Measurements on InPt5As (P4/mmm) find a = 3.997, c = 7.055 Å (tetragonal). DFT-r2SCAN gives InPt5As in P4/mmm, No. 123 a lattice constant a of 4.021 Å and a lattice constant c of 7.104 Å.
RPBE//rev-vdW-DF2 gives Ir(MeCp)(cod) adsorbed on Ir(111) (cod: 1,5-cyclooctadiene) (remark: the same calculation in rev-vdW-DF2 missed its lab check) an adsorption energy (negative if bound) of 0.44 eV and a formation energy (against Ir(s), CH4(g) and H2(g)) of 17.29 eV.
B2GP-PLYP-D3(BJ)//ωB97X-D3(BJ) predicts that the gas-phase dissociative ionization e⁻ + SbCl2(OEt) → SbCl(OEt)⁺ + Cl + 2 e⁻ (remark: not checked against measurements) has a thermochemical threshold energy at 0 K of 10.96 eV.
DFT-HSE06 gives H_{i} migration in zincblende gallium(III) arsenide in F-43m, No. 216 (path: the lowest for long-range travel, charge +1) (remark: the same calculation in r2SCAN missed its lab check) a migration volume (positive if pressure raises the barrier) of -6.6 Å³, a slope of the migration barrier with tensile biaxial strain in the (001) plane (minimum over orientations) of 21 meV/%, a slope of the migration barrier with tensile biaxial strain in the (001) plane (maximum over orientations) of 62 meV/%, a slope of the migration barrier with tensile strain under uniaxial stress along [110] (minimum over orientations) of 8 meV/% and a slope of the migration barrier with tensile strain under uniaxial stress along [110] (maximum over orientations) of 53 meV/%.
harmonic transition-state theory on RPBE//rev-vdW-DF2 predicts that the conversion of cyclo[CH2CH2CHCHCH] to cyclopentadiene and atomic hydrogen (all species adsorbed) on the nickel/silicon-terminated (111) plane of NiSi has a log10 of the forward rate constant in s⁻¹ (200 °C) of -1.5, a log10 of the forward rate constant in s⁻¹ (300 °C) of 1.0, a log10 of the forward rate constant in s⁻¹ (400 °C) of 2.8 and a log10 of the backward rate constant in s⁻¹ (300 °C, per site at unit coverages) of 4.3.
DFT-r2SCAN gives a Zn-vacancy complex (Zn_{Si}–V_{Si}) in diamond cubic silicon (net spin moment: 1 μB for charge -1, 2 μB for charge -2, metastable defect configuration for charge -2) (remark: it has rearranged away from the named sites; the spin is unsure; one charge would lose its carrier to a band) a mass-weighted displacement ΔQ between the charge states (-1/-2) of 0.48 amu^½ Å and a largest displacement of an atom between the charge states (-1/-2) of 0.02 Å.
r2SCAN-D4//ωB97X-D3(BJ) predicts that the gas-phase reaction Hf(N(CH3)2)3Cp + SiH(NH2)3 → HfH(N(CH3)2)2Cp + Si(NH2)3(N(CH3)2) (second reactant: a molecular model of a hydride on nitride; surface modeled: silicon nitride) (remark: not checked against measurements) has a transition-state enthalpy at 298 K (relative to the separated reactants, singlet path, step 2 of 2) of 29.0 kJ/mol.
ωB97M(2)//PBE0-D3(BJ) gives the gas-phase reaction SiCl3(OMe) → SiHCl3 + HCHO (remark: not checked against measurements) an activation enthalpy at 298 K (one step) of 343.4 kJ/mol.
rev-vdW-DF2 predicts that the reaction MoBr4* + Zn* → MoBr3* + ZnBr* on Mo(110) precovered with 14.3 Zn per nm² (1.12 nm² cell) (remark: this method missed its lab check on clean surfaces' barriers; the barrier may be too low, as DFT didn't follow the whole path; DFT didn't follow the whole path) has an activation barrier from the separately adsorbed reactants of 0.15 eV.
DFT-r2SCAN gives one added water molecule (whole or as two hydroxyls) in amorphous In-Zn oxide (In:Zn = 2:1) (at a site beside a void where it rests at charge 0 as two hydroxyls, with O bonded to In at 2.20 Å, In at 2.31 Å, In at 2.40 Å, and O bonded to Zn at 2.02 Å, In at 2.26 Å) (remark: a learned potential made the glass; not checked against measurements, and a related check on crystals missed; one site in one model) an energy as two hydroxyls less that as the whole molecule of -0.28 eV.
DFT-r2SCAN predicts that an In atom (bonded to 4 O at 2.03 to 2.14 Å) in a-In2O3 (non-defective cell, melt-quench realization 3) (remark: such values missed their lab check, which had only other elements; a learned potential made the glass) has a quadrupole coupling C_Q of ¹¹⁵In of -306 MHz and a field-gradient asymmetry η of 0.46.
ωB97M(2)//PBE0-D3(BJ) gives the gas-phase reaction TiCl3Br → TiCl2Br + Cl a bond dissociation enthalpy at 298 K of 379.6 kJ/mol.
DD-PBE0 + transition-state theory with r2SCAN prefactors gives V_O in amorphous In-Zn-O (In:Zn = 1:2 at. ratio) (sample #5, 156 atoms) (remark: a learned potential made the glass; not checked against measurements; the highest saddle's energy is only estimated) a log10 of the defect's diffusivity in cm²/s (at 100 °C, Fermi level at the conduction band minimum, with trapping at charge 0) of -18.1, a log10 of the defect's diffusivity in cm²/s (at 200 °C, Fermi level at the conduction band minimum, with trapping at charge 0) of -14.4, a log10 of the defect's diffusivity in cm²/s (at 300 °C, Fermi level at the conduction band minimum, with trapping at charge 0) of -12.0 and a log10 of the defect's diffusivity in cm²/s (at 400 °C, Fermi level at the conduction band minimum, with trapping at charge 0) of -10.3.
LAK on r2SCAN geometries gives an In atom (bonded to 5 O; to 6 O without the defect; 2.45 Å from the defect) at an O vacancy (charge +2; the missing O was bonded to 2 In and 2 Ga; nearest metals Ga at 2.2 Å, In at 2.3 Å, In at 2.5 Å, Ga at 2.8 Å and Zn at 3.3 Å) in amorphous 4:1:1 indium-gallium-zinc oxide (remark: such values missed their lab check, which had only other elements; a learned potential made the glass; includes a lasting rearrangement of the glass) a quadrupole coupling C_Q of ¹¹⁵In of 231 MHz.
PBEsol on r2SCAN geometries gives interstitial Sn (Sn_{i}) in tungsten disilicide in I4/mmm, No. 139 (remark: not checked against measurements; may not be converged with the cell's size; a lower, disordered structure isn't counted; it pushes an atom of Si off its site) a solution energy (against bulk Sn) of 8.52 eV.
PBEsol on r2SCAN+rVV10 geometries predicts that Y in place of Hf paired with a vacancy of O at the 180° domain wall on (100) in polar orthorhombic (Pca21) Hf0.5Zr0.5O2 (with the tetragonal pattern kept and the polar layers in register, cations ordered in planes that alternate along c, charge +1, defect at (0, 0, 0) and (0.25, -0.25, -0.25) of the non-polar parent's cell, 3-fold O site, one defect per 51 Å² of wall, wall moving with oxygen staying in its cation tetrahedron) (remark: not checked against measurements; the wall slides freely from some places; the fixed cell favours places midway through a step; depends on the cell's width; uncorrected for its images' field, which can attract the wall) has a highest overall climb for the wall to pass the defect (easier direction) of 0.824 eV and a highest overall climb for the wall to pass the defect (harder direction) of 1.030 eV.
RPBE//r2SCAN+rVV10 predicts that the reaction O(surface) + H2S(g) → S(surface) + H2O(g) on previously adsorbate-free (-111) face of monoclinic-phase HfO2 in which 10.7 oxygen atoms per nm² have been exchanged for sulfur (in-plane supercell area: 1.31 nm2) (remark: not checked against measurements; a rebuilt layer, which a real surface needn't reach) has a mean reaction energy (from zero up to this coverage) of 0.59 eV and a mean reaction energy (from 6.9 per nm² up to this coverage) of 1.06 eV.
DFT (LDA) gives Ca/Ta co-substituted wurtzite GaN with cation-site fractions of 33.3% Ca and 16.7% Ta (fully relaxed Ga24Ca16Ta8N48 supercell, one special quasi-random structure) (remark: not checked against measurements; functionals disagree widely) an electromechanical coupling kt² of 16.5 %.
LAK gives the N_O substitutional defect in the TiN(001)/m-HfO2(010)/TiN(001) heterostructure (at interface 1, 2.1 Å away from the last atomic plane of the electrode, bonded to 3×Hf and 1×Ti, 9.4×10¹³ cm⁻²) (remark: one site in one model; includes another atom's leaving its site; includes a wider rearrangement of the stack; not checked against measurements) a formation energy at the electrode's Fermi level (against N2 molecules and O2 molecules) of 1.53 eV.
r2SCAN+rVV10 predicts that the reaction O-H* + SiMe3(NMe2) → O-SiMe3* + HNMe2 (first ligand exchange) on hydroxylated MgO(111) with 13.1 bridging OH per nm² (0.91 nm² simulation cell) (remark: this method missed its lab check on barriers; a lower path may exist; other bonds change too; the saddle covers only part of the step) has an activation barrier (from the adsorbed state) of 1.98 eV, a transition-state energy (relative to the separated reactants) of 1.37 eV, a reverse barrier (from the adsorbed products) of 2.74 eV and an overall barrier (largest rise from any state to a later one, desorption included) of 1.98 eV.
DFT-HSE06 gives polar orthorhombic (Pca21) HfO2 with Sc on 6.25% of the cation sites and Nb on 6.25% of the cation sites (mechanically free, single Hf28Sc2Nb2O64 SQS, monodomain, long axis as 1, polarization as 3, sign of P taken from the fluorite reference) (remark: not checked against measurements) an elastic constant C44 of 96 GPa, an elastic constant C55 of 87 GPa and an elastic constant C66 of 131 GPa.
ωB97X-D3(BJ) predicts that gaseous GeF4(PMe3) (name: tetrafluoro(trimethylphosphine)germanium) has a Hirshfeld charge on the Ge atom of 0.55 e, a least positive Hirshfeld charge on one F atom of -0.26 e, a most positive Hirshfeld charge on one F atom of -0.25 e and a Hirshfeld charge on the trimethylphosphine ligand of 0.46 e.
r2SCAN+rVV10 predicts that one In atom adsorbed on O-covered TiN(111) (1 ML O at the positions of the next N plane) (unreacted with the surface) (remark: this method missed its lab check; an idealized termination) has a binding energy against the free atom (positive if bound) of 2.77 eV.
optB88-vdW//rev-vdW-DF2 gives the dissociation step *SiICH2CHCH2 → *CH2CHCH2 + *SiI on the (100) facet of CoSi terminated by both Co and Si (remark: not checked against measurements) a reaction energy (each species adsorbed separately) of 0.16 eV.
PBE0-D3(BJ) gives the gas-phase reaction Hf(iBu)Cl3 → HfHCl3 + Me2C=CH2 (remark: not checked against measurements; the saddle lies below the separated products) an activation enthalpy at 298 K (one step) of 103.0 kJ/mol and an activation entropy at 298 K and 1 bar (one step) of -9 J/(mol K).
ωB97M-V//ωB97X-D3(BJ) gives gaseous Y(SH)3 (name: tris(sulfanyl)yttrium) a change in the cation's energy on relaxing from the neutral's geometry of -1.05 eV and a change in the anion's energy on relaxing from the neutral's geometry of -0.20 eV.
r2SCAN+rVV10//rev-vdW-DF2 gives the decomposition of adsorbed CHNH to adsorbed CNH and adsorbed H on the silicon-terminated (10-11) face of hexagonal MoSi2 (remark: not checked against measurements) a reaction energy (each species adsorbed separately) of 0.26 eV.
harmonic transition-state theory on rev-vdW-DF2 gives the reaction CHCH2OH* → CCH2OH* + H* on Co(0001) (remark: this method missed its lab check on barriers) a log10 of the forward rate constant in s⁻¹ (200 °C) of 11.8, a log10 of the forward rate constant in s⁻¹ (300 °C) of 12.1, a log10 of the forward rate constant in s⁻¹ (400 °C) of 12.3 and a log10 of the backward rate constant in s⁻¹ (300 °C, per site at unit coverages) of 7.8.
optB88-vdW//r2SCAN+rVV10 gives tricarbonyl(trimethylenemethane)ruthenium adsorbed on a full inhibitor layer of butylphosphonic acid (bound by BuPO3H2 + OH* → PC4H10O3* + H2O; 1.4 per nm²), less one molecule per cell, on native oxide of tungsten, modeled as amorphous WO3 with 4.1 OH per nm² (1.46 nm² periodic slab model) (remark: not checked against measurements; one patch of a glass that a learned potential made) a molecular adsorption energy (negative if bound) of -0.91 eV.
TASK on r2SCAN geometries predicts that InGaZnO4 (R3m) with Mg on 11.1% of the Zn sites (1.4×10²¹ cm⁻³) (crystal with Ga and Zn in separate layers, periodic array of neutral dopants, at the undoped r2SCAN lattice, no spin-orbit coupling) (remark: not checked against measurements) has a band velocity relative to the undoped band's (corrected for the array's band folding, conduction band, at the level that one electron per dopant would reach) of 0.99, a spectral weight kept by the unfolded band (conduction band, at the level that one electron per dopant would reach) of 99 %, a share of the band on Mg (conduction band, at the level that one electron per dopant would reach) of 0.2 % and a share of the band on the replaced atom before doping (conduction band, at the level that one electron per dopant would reach) of 0.8 %.
DFT-PBEsol gives the band of the bend of OH bonded to Si (mixed with the antisymmetric Si-O stretch of OH bonded to Si; the 3rd highest in wavenumber of 4 such; one mode per cell) at the reacting site before the step O-H* + HfCl4 → O-HfCl3* + HCl on amorphous SiO2 surface model (OH coverage = 4.1 nm⁻²) (slab model with a cell area of 1.5 nm²) (remark: not checked against measurements; one small patch, and a learned potential made the glass; rough, from few k-points) an infrared intensity (per cell, summed over both in-plane directions) of 120 km/mol.
ωB97M-V//ωB97X-D3(BJ) predicts that vapor-phase TaO(OH) splitting into neutral TaO and OH fragments (remark: not checked against measurements; spin-contaminated) has a bond dissociation energy at 0 K of 4.99 eV.